First-principles data

Crystal	System	Method	Remark	F-S distance at the transition state (a bond that the reaction breaks) [Å]	Lower bound on the transition state's imaginary frequency [cm-1]
bare Cu(111) surface	etch step SF6(g) → F (on 2 Cu) + F (on 3 Cu) + SF4 (on 1 Cu), where the SF4 is held only through its F, with no bond from its S to the surface (SF6 breaking its S-F bond), periodic surface cell, 0.88 nm² in area	r²SCAN+rVV10	a structure isn't fully relaxed	1.74	379